Simulation summary

## rock salt MgO, H–F complex (H_i–F_O), charge +1, spin 1/2, about C3v symmetry, nucleus: Mg with 1 H at 1.90 Å and 5 O at 1.99 to 2.16 Å, 1.9 Å from the atom with the most spin, mean of 3 alike
HSE06 hybrid DFT results
remark: this charge is never the stable one; the isotropic part lacks core polarization
²⁵Mg Fermi contact term a_iso: 0.03 MHz
b(²⁵Mg) = (A∥ − a)/2: -0.91 MHz